First-principles data

clean monoclinic HfO2(001) surface, F atom (bonded to 2 Hf of the surface; F-surface Hf 2.05 to 2.19 Å) of reacted ClF3 (split into ClF (on O) and 2 × F (on Hf)), adsorbate coverage of 0.95 per nm² | r²SCAN+rVV10 (remark: the surface is metastable, as it has a lower form; other products may be lower) | height relative to the topmost heavy atom of the surface before adsorption 0.1 Å